Simulation summary

When C on O's site next to Sc on Hf's site in HfZrO4 (Pc) (polar orthorhombic phase, Hf and Zr in alternate (001) planes, charge 0, spin 1/2, on the O site with 2 Hf and 1 Zr at a mean 2.11 Å, about C1 symmetry, nucleus: O with 2 Hf at 2.10 to 2.22 Å and 2 Zr at 2.12 to 2.34 Å, 4.64 Å from the atom with the most spin) is calculated with HSE06 (remark: this charge is never the stable one), the isotropic ¹⁷O hyperfine coupling a is -6.27 MHz, the axial ¹⁷O hyperfine coupling b (A∥ = a + 2b) is -1.37 MHz, the quadrupole coupling eQVzz/h of ¹⁷O is -1.30 MHz, the field-gradient asymmetry η is 0.16, the net spin on the atom (in its Voronoi cell) is 0.009 electrons and the net s spin on the atom (in its PAW sphere) is 0.001 electrons.
When the reaction O-H* + Ti(OtBu)4 → O-Ti(OtBu)3* + tBuOH (first ligand exchange) on (101) surface of α-cristobalite SiO<sub>2</sub> with 4.9 Q³ silanols per nm² (1.63 nm² cell) is calculated with RPBE//r2SCAN+rVV10 (remark: not checked against measurements), the adsorption energy before reaction (negative if bound) is 0.43 eV, the reaction energy (from the separated reactants to the separated products) is -0.05 eV, the reaction energy (from the separated reactants to the separated products, at the best site found) is 0.01 eV, the reaction energy (from the separated reactants to the adsorbed products, before desorption) is 1.45 eV and the desorption energy of the gaseous product is -1.50 eV.
We ran rev-vdW-DF2//r2SCAN+rVV10 on the reaction Ge2H6(g) → Ge2H5* + H* (dissociative adsorption) at two top atoms that face each other across a trough (bare Si and bare Si) on otherwise H-covered Si(110) (1.25 nm² cell) (remark: r2SCAN+rVV10 missed its lab check on barriers; a barrierless path may exist) and found that its activation barrier (from the adsorbed state) is 0.04 eV, its transition-state energy (relative to the separated reactants) is -0.46 eV, its reverse barrier is 2.17 eV and its overall barrier (largest rise from any state to a later one) is 0.04 eV.
We ran r2SCAN + T-matrix and Boltzmann transport on a silicon-for-gallium substitution in indium gallium zinc oxide (R3m) (ordered model, charge +1, no free-carrier scattering, 1e20 defects/cm³) (remark: this method missed its lab check on dopants that give free carriers; the defect's scattering is probably a little low; the real, disordered material conducts heat much less well) and found that its mean phonon-defect scattering rate (1.5 THz) is 0.41 ns⁻¹.
When the band of the bend of NH bonded to three Al (4 modes per cell) at the reacting site before the step N-H* + HfCl4 → N-HfCl3* + HCl on (NH<sub>2</sub> + H)/AlN(10-10) at full coverage (one NH<sub>2</sub> atop each surface Al, one H atop each surface N) (0.9 nm² cell) is calculated with PBEsol (remark: not checked against measurements; rough, from few k-points), the infrared intensity (per cell, summed over both in-plane directions) is 860 km/mol.
When the etch step (*Ge)2(*GeBr)GeBr + H2O(g) + H2O(g) → (*Ge)2(*GeBr)Ge(OH) + HBr(g) + H2O(g) (H2O replacing Br, with a second H2O as the proton's relay) on (2×1)-reconstructed Ge(100) surface with each dimer atom capped by a single Br (1.28 nm² cell) is calculated with r2SCAN+rVV10, the change in the cell's outward dipole (after the step, with any gaseous product gone, from the surface before the step) is 0.06 e Å.
When an O atom (neighbours Ga at 1.88 Å (which has 4 O), Zn at 1.95 Å (4 O), In at 2.24 Å (5 O); 3.81 Å from the defect) at an O vacancy holding one H (charge -1; as H on metal; the missing O was bonded to 4 In; nearest metals In at 1.9 Å, In at 2.1 Å, In at 2.4 Å, In at 2.9 Å and Ga at 3.5 Å) in amorphous InGaZnO_x (In/Ga/Zn molar ratio 3/2/1) is calculated with r²SCAN (remark: not checked against measurements; a learned potential made the glass; it may ionize in a larger cell; metals trap two of the electrons, and in HSE06 such forms are almost never as stable as charge +1; without the cell's charged background, about 0.2 eV higher per unit of positive charge; with the core hole its sign may differ), the initial-state O 1s binding-energy shift (relative to its element's mean in the defect-free film) is -0.17 eV and the initial-state O 1s binding-energy shift (relative to the same atom without the defect) is -0.52 eV.
When H transfer from adsorbed SiHBr<sub>2</sub> to the Mo/Si-terminated tetragonal MoSi<sub>2</sub>(110) surface to give SiBr<sub>2</sub>* and H* is calculated with r2SCAN+rVV10//rev-vdW-DF2 (remark: not checked against measurements), the reaction energy (each species adsorbed separately) is 0.05 eV.
We ran rev-vdW-DF2 on cyclo[CH2CHCHCHCHCH] adsorbed on Pt(111) and found that its net Bader charge on the adsorbate is 0.14 e, its work function change on adsorption (one adsorbate per 1.29 nm²) is -1.06 eV and its highest harmonic wavenumber of the adsorbate is 3056 cm-1.
We ran RPBE//rev-vdW-DF2 on the dissociation of adsorbed CHC(O)CCHO into adsorbed CC(O)CCHO and H on Ir(100) (remark: not checked against measurements) and found that its reaction energy (each species adsorbed separately) is 0.34 eV.
When the reaction Si-O + NH3 → Si-NH2 + H-O of one molecule with one Si-O bond in amorphous SiO_x network with stoichiometry x = 1.5 (represented by Si<sub>44</sub>O<sub>66</sub>) (at one 1.63 Å bond picked for a low product, with the attacked Si bonded to 4 O, and the leaving O to 2 Si at an angle of 153° to the bond) is calculated with transition-state theory on r2SCAN+rVV10 (remark: not checked against measurements; the glass is a bond-switching model; no tunnelling or back reaction), the log10 of the prefactor in s⁻¹ (including the zero-point term, 900 °C) is 12.2.
We ran r2SCAN+rVV10 on a surface O atom (bonded to H and 3 La; 0.3 Å below the adsorbate-free surface's top heavy atom; one of 2 alike) beside reacted SiCl4 (split into Cl3Si (on O) and Cl (on La)) on La<sub>2</sub>O<sub>3</sub>(0001) (hexagonal, hydroxylated, 10.0 OH/nm²) (coverage 0.83 per nm²) (remark: one of several forms of this termination; the surface is metastable, as it has a lower form; other products may be lower) and found that its bond length O-H is 0.96 Å, its shortest bond length O-La is 2.48 Å and its longest bond length O-La is 2.75 Å.